r²SCAN+rVV10 run on cubic Sr (Im-3m, #229) finished: N(E) within ~0.2 eV of EF = 1.621 states/eV per atom, Fermi velocity averaged over the Fermi surface = 2.971 10⁵ m/s